{"compound": "Zr₂NiSi", "space_group": "P2₁/m", "method": "N12", "calculated Eg [eV]": 0.0}